intermetallic FeCo2 (110) (C2/m), 10.2 Å thin film
functional: GGA-PBEsol
electron work function: 4.45 eV

V3Mo2Ru (P4/mmm)
functional: HSE
computed band gap: 0.00 eV

WMoC2 (tungsten molybdenum carbide) (Imm2), silicon substitutional on carbon (Si(C)) (next to 4 Mo and 2 W), 1-in-16 replacement
functional: r²SCAN
density of states within about 0.4 eV of the Fermi energy: 0.208 states/eV per atom

SnHfNb2S8 (tin hafnium niobium sulfide) (P2/m), neutral niobium-site vacancy (V(Nb)) (site 1 of 2), 24 atoms per supercell, pure elements as reference
functional: rev-vdW-DF2
remark: doubtful: it includes the strain energy of another functional's geometry
ΔE_f: 4.48 eV

MoCoGe (molybdenum cobalt germanide) (Pnma)
functional: OFR2
remark: doubtful: it includes the strain energy of another functional's geometry
formation energy: -0.14 eV atom⁻¹

KRbSn2SO2 (C2/m)
functional: DFT-LDA
remark: doubtful: it includes the strain energy of another functional's geometry
formation energy: -1.34 eV atom⁻¹

MgZn4S4Te (11-20) (R3m), 5.9 Å thin film
functional: OFR2
valence band maximum below the vacuum level: 5.64 eV

ScNb2B6 (scandium niobium boride) (P6/mmm), (10-10) face, 9.3 Å thin film
functional: GGA-PBEsol
surface energy σ: 3.94 J/m^2

GaAl4N5 (I-4)
functional: GGA-PBEsol
lowest optical phonon frequency at Γ (imaginary shown as negative): 246.0 cm⁻¹
direction-averaged optical dielectric constant: 4.840
long-wavelength index of refraction (isotropic average): 2.200
birefringence n_∥ − n_⊥ relative to the optic axis: -0.001

Fe6Co (R-3m), neutral C interstitial, 28-atom cell
functional: r²SCAN
density of states within about 0.4 eV of the Fermi energy: 0.450 states/eV per atom
spin polarisation near the Fermi level: -25.57 %
total magnetic moment per cell: 67.29 μ_B
largest on-site spin moment: 2.764 μ_B

V4Ni2P3 (vanadium nickel phosphide) (Amm2), (010) face, 5.2 Å thin film
functional: GGA-PBEsol
net spin moment: 0.14 μB/atom

ScBiSe3 (P21/m), (010) surface, 3.9 Å film
functional: HSE
average nearest-neighbor distance: 2.581 Å
z_max − z_min of the slab's atomic positions: 3.179 Å
shortest interatomic distance d_min: 2.524 Å

intermetallic W2Co3Cu3 (R32)
functional: r²SCAN
formation energy: 0.28 eV atom⁻¹

W3MoCr2 (P4/mmm), (110) surface, 6.5 Å film
functional: DFT-LDA
density of states within about 0.2 eV of the Fermi energy: 1.009 states/eV per atom

In5PAs4 (Imm2)
functional: r²SCAN
volume: 27.9 Å³/atom

Hf4Se7Te (P3m1), chlorine substitutional on selenium (Cl(Se)) (site 2 of 7), Cl doping level: 14.3%
functional: r²SCAN
density of states within about 0.4 eV of the Fermi energy: 0.250 states/eV per atom

intermetallic RuRh4 (C2/m)
functional: HISS
density of states within about 0.4 eV of the Fermi energy: 0.809 states/eV per atom

intermetallic HfTiMoNi (110) (P4mm), 11.2 Å thin film
functional: optPBE-vdW
remark: doubtful: it includes the strain energy of another functional's geometry
surface energy σ: 2.15 J/m^2

B2 CoGa, bismuth substitutional on gallium (Bi(Ga)), 1-in-16 replacement
functional: GGA-PBEsol
density of states within about 0.4 eV of the Fermi energy: 0.613 states/eV per atom
spin polarisation near the Fermi level: 16.64 %
total magnetic moment per cell: 4.739 μ_B
largest on-site spin moment: 0.384 μ_B

intermetallic Ti4CoCu3 (100) (I4mm), 10.7 Å thin film
functional: DFT-LDA
electron work function: 4.40 eV

MgY2O4 (magnesium yttrium oxide) (Imma), zirconium substitutional on yttrium (Zr(Y)) (6-fold site), 1-in-8 replacement
functional: GGA-PBEsol
remark: doubtful
total magnetic moment per cell: 0.217 μ_B
largest on-site spin moment: 0.053 μ_B

HgZn3Se4 (P3m1), (11-20) surface, 8.1 Å film
functional: r²SCAN
computed band gap: 1.89 eV

CdZn2Te3 (cadmium zinc telluride) (Cmc21)
functional: GW (G0W0@r2SCAN)
computed band gap: 2.20 eV

K2Cd2STe2 (C2/m), neutral tellurium-site vacancy (V(Te)), supercell of 28 atoms
functional: GGA-PBEsol
computed largest spacing between adjacent energy levels near the Fermi level: 0.842 eV
computed electronic gap between occupied and empty levels: 0.842 eV